Computed values

* pristine tungsten (110) substrate, surface W atom (bonded to 10 W, and to Xe of the adsorbate; level with the adsorbate-free surface's top heavy atom) beside reacted XeF2 (split into Xe (on W) and 2 × F (on W)), surface coverage 0.88 nm⁻²: r²SCAN+rVV10 (remark: other products may be lower) shortest bond length W-W 2.64 Å, longest bond length W-W 3.20 Å, bond length W-Xe (to the adsorbate) 3.39 Å